{"formula": "Cu3NbSe3S", "sg": "No. 160", "xc": "PBE", "theoretical maximum gap around the Fermi energy [eV]": 1.392, "theoretical occupied-unoccupied gap [eV]": 1.392}
{"formula": "Ca4P2O", "sg": "I4/mmm", "case": "(100) surface, 6.8 Å film", "xc": "PBE", "workfunction [eV]": 3.1}
{"formula": "α-Ge (001) surface", "case": "18.7-Å-thick slab passivated with hydrogen", "xc": "HSE06", "theoretical electronic band gap [eV]": 1.2}
{"formula": "NaCl-type LiI (110) surface", "case": "4.3 Å slab", "xc": "PBE", "mean NN distance [Å]": 2.691, "film thickness (nucleus to nucleus) [Å]": 2.471, "minimum interatomic distance [Å]": 2.691}
{"formula": "InGaBi2 (001) surface", "sg": "No. 115", "case": "9.5 Å slab", "xc": "PBE+D4", "remark": "doubtful: it includes the strain energy of another functional's geometry", "surface energy per unit area [J/m2]": 0.5}
{"formula": "Rb2IrF6", "sg": "No. 164", "xc": "r²SCAN", "remark": "doubtful", "near-Fermi-level density of states (DOS, window half-width ≈ 0.4 eV) [states/eV per atom]": 0.221, "degree of spin polarisation around EF [%]": -85.01}
{"formula": "Y2ScAlO6", "case": "film with its surfaces parallel to the (11-20) planes, about 8 Å thick, with selenium in place of the outermost oxygen", "xc": "PBEsol", "mean NN distance [Å]": 2.046, "thickness between the outermost atoms [Å]": 8.833, "substituent–host NN distance in the slab [Å]": 2.400}
{"formula": "trirutile-type MgTa2O6 (100) surface", "case": "7.2 Å slab", "xc": "PBE", "surface energy per unit area [J/m2]": 1.0}
{"formula": "Ga4Te3S", "sg": "No. 156", "case": "neutral antisite sulfur on the tellurium sublattice (site 2 of 3), 32-atom cell, μi = μi(pure element)", "xc": "PBE+D3(BJ)", "formation energy [eV]": -0.7}
{"formula": "GeSi3O8", "sg": "No. 12", "xc": "PBE", "theoretical maximum gap around the Fermi energy [eV]": 3.938, "theoretical occupied-unoccupied gap [eV]": 3.938}
{"formula": "As4S3Se3", "sg": "Cm", "case": "sheet, 1 layer", "xc": "HSE06@PBE", "electron affinity χ [eV]": 4.2}
{"formula": "IrCoGeSi (100) surface", "sg": "No. 4", "case": "9.3 Å slab", "xc": "PBE", "mean NN distance [Å]": 2.338, "film thickness (nucleus to nucleus) [Å]": 8.492, "minimum interatomic distance [Å]": 2.271}
{"formula": "NiCoPtAl3 (110) surface", "sg": "No. 99", "case": "4.1 Å slab", "xc": "PBE", "surface energy per unit area [J/m2]": 1.7}
{"formula": "Ba3SrO4", "sg": "No. 221", "xc": "PBE", "unit cell dimension a [Å]": 5.509}
{"formula": "ZrTiN2", "sg": "R-3m", "xc": "PBE+U", "near-Fermi-level density of states (DOS, window half-width ≈ 0.4 eV) [states/eV per atom]": 0.399}
{"formula": "InGaAl8P10", "sg": "Pm", "xc": "PBE", "remark": "doubtful", "electron effective mass m* [mₑ]": 0.35}